Simulation summary

Within CCSD(T)//ωB97X-D3(BJ), the gas-phase dissociative electron attachment e⁻ + MnCpF → MnCp + F⁻ (remark: not checked against measurements) is found to have a thermodynamic energy threshold E_thr at 0 K of 2.13 eV.
Within B2GP-PLYP-D3(BJ)//ωB97X-D3(BJ), the gas-phase dissociative electron attachment e⁻ + Sn(Me-amd)2 → Sn(Me-amd)⁻ (rearranged) + Me-amd (Me-amd: N,N'-dimethylacetamidinato) (remark: not checked against measurements; a ground state's spin is unsure) is found to have a thermodynamic energy threshold E_thr at 0 K of 3.23 eV.
the gas-phase dissociative ionization e⁻ + Mn(OH)(Me-amd) → Mn(Me-amd)⁺ + OH + 2 e⁻ (Me-amd: N,N'-dimethylacetamidinato) was studied in ωB97M-V//ωB97X-D3(BJ) (remark: not checked against measurements), where its thermodynamic energy threshold E_thr at 0 K equals 10.37 eV.
the gas-phase ion-pair formation e⁻ + PtMe2(PMe3) → PtMe2⁻ + PMe3⁺ + e⁻ was studied in ωB97M-V//ωB97X-D3(BJ) (remark: not checked against measurements), where its thermodynamic energy threshold E_thr at 0 K equals 8.58 eV.
the gas-phase dissociative electron attachment e⁻ + BCpMe2 → BCpMe⁻ + CH3 was studied in ωB97M-V//ωB97X-D3(BJ) (remark: not checked against measurements), where its thermodynamic energy threshold E_thr at 0 K equals 2.97 eV.
Within ωB97M-V//ωB97X-D3(BJ), the gas-phase dissociative electron attachment e⁻ + Zr(OMe)4(NHMe2) → Zr(OMe)3(NHMe2)⁻ + OCH3 (remark: not checked against measurements) is found to have a thermodynamic energy threshold E_thr at 0 K of 4.94 eV.
the gas-phase dissociative ionization e⁻ + Te(NH2)(NEt2) → Te(NEt2) + NH2⁺ + 2 e⁻ was studied in CCSD(T)//ωB97X-D3(BJ) (remark: not checked against measurements), where its thermodynamic energy threshold E_thr at 0 K equals 13.33 eV.
the gas-phase dissociative ionization e⁻ + Hnacnac → nacnac⁺ (rearranged) + H + 2 e⁻ (parent molecule: N,N'-dimethyl-2,4-pentanediimine (enamine), nacnac: the neutral radical of the N,N'-dimethyl-2,4-pentanediiminato ligand) was studied in CCSD(T)//ωB97X-D3(BJ), where its thermodynamic energy threshold E_thr at 0 K equals 8.35 eV.
the GaCl₂(hmds) + e⁻ → GaCl₂ + hmds⁻ DEA channel in the gas phase (hmds: bis(trimethylsilyl)amido) was studied in B2GP-PLYP-D3(BJ)//ωB97X-D3(BJ) (remark: not checked against measurements), where its thermodynamic energy threshold E_thr at 0 K equals 1.50 eV.
the gas-phase dissociative electron attachment e⁻ + SnMe3(NiPr2) → SnMe3⁻ + NiPr2 was studied in PBE0-D3(BJ)//ωB97X-D3(BJ) (remark: not checked against measurements), where its thermodynamic energy threshold E_thr at 0 K equals 1.04 eV.
the gas-phase dissociative ionization e⁻ + Fe(CO)3(thf) → Fe(CO)2(thf) + CO⁺ + 2 e⁻ (thf: tetrahydrofuran) was studied in r2SCAN-D4//ωB97X-D3(BJ) (remark: not checked against measurements), where its thermodynamic energy threshold E_thr at 0 K equals 15.59 eV.
Within PBE0-D3(BJ)//ωB97X-D3(BJ), the gas-phase dissociative ionization e⁻ + Sc(NH2)(OiPr)2 → Sc(NH2)(OiPr)⁺ + OiPr + 2 e⁻ (remark: not checked against measurements) is found to have a thermodynamic energy threshold E_thr at 0 K of 10.48 eV.